Calculated properties

Boltzmann equation in the hybrid HSE06 gives Al(IO3)3 (P63) a share of the lattice thermal conductivity that is tunnelling between modes in HSE06 at 300 K of 14.8 %, a ratio of the best direction's lattice thermal conductivity to the worst's at 300 K by the Boltzmann equation in HSE06 of 1.07, a lattice thermal conductivity in its worst direction at 300 K by the Boltzmann equation in HSE06 of 1.77 W/(m K), a mean width of the phonons, as a share of their frequency, in HSE06 at 300 K of 2.0 % and a mean lattice thermal conductivity at 300 K by the Boltzmann equation in HSE06 of 1.81 W/(m K).

DFT-r2SCAN predicts that CaCu2Si (P21/c) has a shear modulus of 41.4 GPa and a Young's modulus of 107 GPa.